Computed values

| crystal | symmetry | system | method | work function [eV] |
|---|---|---|---|---|
| nickel platinum germanide NiPtGe | No. 62 | (210) surface, no spin | r²SCAN | 4.99 |